DFT results

We ran GFN1-xTB (tight binding) on AsB3P2 [Pmm2] and found that its lowest optical phonon at the zone centre (negative if imaginary) is 135.0 cm⁻¹. When BiPdPt2Te [P2_1/m] is calculated with PET-OMat-S (machine-learned potential) (remark: doubtful: it relaxed to a cell whose proportions differ from the given one's by over 8%), the lowest optical phonon at the zone centre (negative if imaginary) is 32.29 cm⁻¹. When Cu5Pt3 [P4mm] is calculated with EAM (force field), the lowest optical phonon at the zone centre (negative if imaginary) is 92.34 cm⁻¹. We ran PET-OMat-S (machine-learned potential) on HgPb4S3Se2 [I4/mmm] and found that its lowest optical phonon at the zone centre (negative if imaginary) is -73.31 cm⁻¹.